{"compound": "non-crystalline SiO2 with 4.1 surface OH groups per square nanometer", "system": "reaction O-H* + Ru(acac)3 → O-Ru(acac)2* + Hacac (Ru(acac)3 = tris(acetylacetonato)ruthenium) at a full inhibitor layer of (dimethylamino)trimethylsilane (bound by SiMe3(NMe2) + H* → SiC3H9* + C2H7N; 2.8 per nm²), less one molecule per cell,, 1.45 nm² surface unit cell, gas-phase pressure of 10 Pa", "method": "transition-state theory on rev-vdW-DF2//r2SCAN+rVV10", "remark": "not checked against measurements; crowded by its periodic images; from a constrained structure, not a true saddle; one patch of a glass that a learned potential made; the slab has a lower form; the top may be a constrained point on the way into the layer; with estimated vibrations", "Arrhenius activation energy of the reaction from the adsorbed state (250 °C) [eV]": 2.05, "log10 of the rate constant of the reaction from the adsorbed state in s⁻¹ (250 °C)": -9.3}
{"compound": "gaseous SO(OH)2", "system": "name: sulfurous acid", "method": "binary-encounter-Bethe (BEB) theory on Hartree-Fock orbitals with an ωB97M-V threshold", "peak total electron-impact ionization cross section [Å²]": 7.16}
{"compound": "HfO2", "space_group": "Pca21", "system": "interstitial Ar, in the lowest form on its migration path", "method": "r2SCAN meta-GGA", "remark": "not checked against measurements", "lowest principal value of the elastic dipole (positive if it expands the crystal) (charge 0) [eV]": 17.7, "middle principal value of the elastic dipole (positive if it expands the crystal) (charge 0) [eV]": 24.6, "highest principal value of the elastic dipole (positive if it expands the crystal) (charge 0) [eV]": 35.1}
{"compound": "Si", "space_group": "Fd-3m, #227", "system": "ordered substitutional alloy with Sn occupying 1/8 of the Si sites, cell formula Si7Sn, SG P-43m, charge 0, tensile axis [111], other σ_ij = 0", "method": "r2SCAN meta-GGA", "strain energy (at 15% tensile strain) [meV/atom]": 208.0, "strain energy (at 17.5% tensile strain) [meV/atom]": 266.8, "strain energy (at 20% tensile strain) [meV/atom]": 326.1, "strain energy (at 22.5% tensile strain) [meV/atom]": 383.2}
{"compound": "Cu(dmap) adsorbed on Al-terminated θ-CuAl2(001)", "system": "dmap: 1-dimethylamino-2-propoxide", "method": "optB88-vdW//rev-vdW-DF2", "remark": "the same calculation in rev-vdW-DF2 missed its lab check", "formation energy (against Cu(s), CH4(g), H2O(g), NH3(g) and H2(g)) [eV]": 2.46}
{"compound": "gaseous BH3(OMe2)", "system": "name: (dimethyl ether)trihydridoboron", "method": "ωB97M-V//ωB97X-D3(BJ)", "remark": "the ion is at best metastable", "B 2p share of the extra electron's orbital in the fragmented anion [%]": 98, "root-mean-square radius of the extra electron's orbital in the fragmented anion [Å]": 2.4}
{"compound": "the aqueous conversion of [Cu(C3H4N2)(OH)(H2O)3]⁺ (square pyramidal, doublet, ligand bound by 1 ring N, protonated at ring N) to [Cu(C3H4N2)(OH)(H2O)2]⁺ (square planar, doublet, ligand bound by 1 ring N, protonated at ring N)", "system": "balanced by liquid water; ligand, in any protonation state: pyrazole", "method": "LC-ωPBE-D3(BJ)/SMD//B3LYP-D4 with no outer waters", "remark": "not checked against measurements", "standard Gibbs energy change at 25 °C [kJ/mol]": 0.6}
{"compound": "vapor-phase IrCl(CO) splitting into neutral IrCl and CO fragments", "method": "ωB97M-V//ωB97X-D3(BJ)", "remark": "not checked against measurements", "bond dissociation energy at 0 K [eV]": 2.38}